Computed values

Calculations on orthorhombic Ag2Sn [Cmcm] with DFT (PBEsol) (remark: doubtful: it relaxed to a cell whose proportions differ from the given one's by over 8%) yield a V/N of 19.1 Å^3/atom.
With MACE-MPA-0 (machine-learned potential), we obtain for FePdNi4 [F-43m] a V/N of 12.4 Å^3/atom.